First-principles data

When interstitial hydrogen close to the interface between Al₂O₃ and In₀.₅Ga₀.₅As(110) (6.0 Å into the amorphous Al2O3 from interface 2, the lower (110) face of In0.5Ga0.5As against Al2O3, bonded to 1 O at charge +1, bonded to 2 Al at charge -1) is calculated with HISS (remark: one site in one model; includes a wider rearrangement of the stack; its depth differs with its charge; the same calculation in HSE06 missed its lab check), the +1/-1 trap level above the In₀.₅Ga₀.₅As valence band edge is 0.30 eV.